When Ta4Co3IrGe4 (R3m) is calculated with DFT (r2SCAN), the mixing energy relative to TaCoGe and TaIrGe in the P-43m structure is 14.63 meV/atom.

When a neutral Zn vacancy (site 2 of 4) in Cd2Zn4S3Se3 (Pm) (24-atom cell) is calculated with hybrid DFT (HSE06) (remark: doubtful: the run may have ended in a false, metastable or unconverged electronic or spin state), the calculated widest gap in the density of states around EF is 2.206 eV and the calculated gap between the highest occupied and lowest unoccupied levels is 0.000 eV.

When the (101) surface of YbPb (P4/mmm, no. 123) (13.8 Å thick film) is calculated with MS-PBEl, the E_vac − EF is 3.41 eV.

We ran DFT (r2SCAN) on MoRh2Co (I4/mmm) and found that its cell length a is 3.800 Å and its cell length c is 7.471 Å.

We ran TM on neutral interstitial O in Sr3Zn11 (C2/m, no. 12) (Sr-rich case, periodic cell with 28 atoms) (remark: doubtful: it includes the strain energy of another functional's geometry) and found that its E_f is -3.40 eV.

When the (0001) surface of bcc V (10.6 Å thick film) is calculated with DFT (r2SCAN), the γ_surf is 2.95 J/m². As measured, V (bcc, Im-3m) has a mean surface energy of 2.5 J/m².

We ran mBJ on a P atom occupying a S lattice site in ordered Li2S0.5Se0.5 (P4/mmm, no. 123) (1/4 substitution) and found that its total magnetic moment per cell is 1 μ_B and its maximum local spin moment is 0.346 μ_B.

We ran DFT (r2SCAN) on the (100) surface of La3Al2Sn2 (Immm, no. 71) (4.4 Å thick film) and found that its DOS within ~0.2 eV of EF is 1.242 states/eV per atom.